1. Co₁₀GeNi₅Pt₄ (P4/mmm): DFT-r2SCAN rigidity modulus 91 GPa, Young's modulus of elasticity 238 GPa
2. Mo₄NaO₁₂ (I4̄2m): r2SCAN+U V/N 12.8 Å³ per atom